Computed values

Crystal & Symmetry & Case & Method & Remark & Result \\
\hline
Y2TaNbSi2 & P-4m2 & - & HSE06 hybrid DFT & - & DOS within ~0.4 eV of E_F 0.652 states/eV per atom \\
Ni6CuAl5 & Immm & Fe substituting for Ni (next to 6 Al, 2 Cu and 6 Ni), 8.33% Fe & r2SCAN meta-GGA & - & DOS within ~0.4 eV of E_F 0.509 states/eV per atom; spin polarization around the Fermi energy -7.50 %; net magnetic moment of the simulation cell (spin only) 2.357 μ_B; largest local spin magnetic moment μ_spin 1.859 μ_B \\
ThOsSi3 & #107 & - & DFT-LDA & - & DOS within ~0.4 eV of E_F 0.382 states/eV per atom \\
In3Ga3Se8 & R-3m & neutral Ga-on-Se antisite (next to 1 Ga and 3 In), 28-atom cell & HSE06 hybrid DFT & - & DOS within ~0.4 eV of E_F 0.187 states/eV per atom \\
U2Ir2Sn & P4/mbm & neutral Sn vacancy, 30-atom cell & r2SCAN meta-GGA & - & DOS within ~0.4 eV of E_F 1.308 states/eV per atom; spin polarization around the Fermi energy 52.96 %; largest local spin magnetic moment μ_spin 1.812 μ_B \\
Ti6AuAs2 & #157 & neutral As vacancy, 27-atom cell & r²SCAN+SOC & - & DOS within ~0.4 eV of E_F 0.934 states/eV per atom \\
La4Ir3Cu & #25 & neutral Cu on the Ir site (site 2 of 3), 32-atom cell & HSE06 hybrid DFT & - & DOS within ~0.4 eV of E_F 0.528 states/eV per atom \\
W2V2S5Te3 & P3m1 & Sb substituting for W (next to 6 Te), 1 in 6 & HSE06+D3(BJ) & - & DOS within ~0.4 eV of E_F 0.225 states/eV per atom; spin polarization around the Fermi energy 10.70 %; net magnetic moment of the simulation cell (spin only) 5.755 μ_B; largest local spin magnetic moment μ_spin 1.185 μ_B \\
cubic Laves phase NbCo2 & - & Sb at the Co position, 6.25% Sb & HSE06 hybrid DFT & - & DOS within ~0.4 eV of E_F 0.734 states/eV per atom \\
A15 Mo3Si & Pm-3n & Nb substituting for Si, 12.5% Nb & HSE06 hybrid DFT & - & DOS within ~0.4 eV of E_F 0.424 states/eV per atom \\
Y8P3Te4Se & #166 & Zr at the Y position (next to 3 P and 3 Te), 1 in 16 & optB88-vdW & - & DOS within ~0.4 eV of E_F 0.387 states/eV per atom \\
MnCo3Pt7Ni5 & #44 & Al at the Pt position (site 4 of 7), 14.3% Al & r2SCAN meta-GGA & doubtful: the cell isn't fully relaxed & DOS within ~0.4 eV of E_F 0.782 states/eV per atom; spin polarization around the Fermi energy -52.00 %; net magnetic moment of the simulation cell (spin only) 15.02 μ_B; largest local spin magnetic moment μ_spin 3.480 μ_B \\
Sc4AsP2Se & #123 & - & HSE06 hybrid DFT & - & DOS within ~0.4 eV of E_F 0.183 states/eV per atom; polycrystalline shear modulus in the Voigt-Reuss-Hill approximation 69.17 GPa; isotropic Young's modulus in the Voigt–Reuss–Hill (VRH) scheme 168.7 GPa; maximum zone-centre phonon frequency ω_max of the modelled cell 301.8 1/cm; mixing enthalpy with respect to Pm-3m Sc4As3Se and Pm-3m Sc4P3Se 6.419 meV per atom; ν_H 0.219 \\
Pd6Au5In & #71 & neutral Pd vacancy (next to 6 Au, 2 In and 4 Pd), 36-atom cell & r2SCAN meta-GGA & - & DOS within ~0.4 eV of E_F 0.418 states/eV per atom \\
ordered SnSi2.5Ge0.5C3 & #8 & - & HSE06 hybrid DFT & - & DOS within ~0.4 eV of E_F 0.083 states/eV per atom \\
TaNb2N3 & P21/m & H substituting for N (next to 2 Nb and 4 Ta), 1 in 12 & WC & - & DOS within ~0.4 eV of E_F 0.341 states/eV per atom \\